Computed values

an O vacancy with 2 N in place of 2 O beside it near the interface of amorphous Al2O3 on bixbyite In2O3(001) (at a depth of 0.0 Å from interface 1 in bixbyite In2O3) was studied in DFT-r2SCAN (remark: one site in one model; shallow levels aren't counted; includes a wider rearrangement of the stack), where its charge state stable throughout the bixbyite In2O3 bandgap equals 4 e.